r²SCAN+rVV10 gives Ag2Te2Se [C2/m] a shortest Te–Te distance of 2.68 Å and a dNN(Ag–Se) of 2.78 Å.